Computed values

At the the study of a defect (r²SCAN+rVV10, against HSE06's band edges) level, a Zn interstitial defect in tetragonal Bi3O2Se3 (I4/mmm, no. 139) shows a defect formation energy at mid-gap under the most favorable growth conditions of 1.70 eV and a midgap interstitial formation energy E_form relative to the elemental phase of 0.04 eV.
At the r²SCAN level, the (001) face of tetragonal Mn2ThSi2 (I4/mmm, no. 139) (remark: on the Th side of (001), nearest to Th) shows an adsorption energy ΔE_ads of H2 dissociated into neighboring fragments, calculated with r2SCAN of -1.14 eV.
According to r²SCAN, tetragonal VBaN2 (P4/nmm, no. 129) has an average volume per atom of 15 Å^3/atom.
According to r²SCAN, cubic VMn2Ge (F-43m, no. 216) has an average volume per atom of 14 Å^3/atom.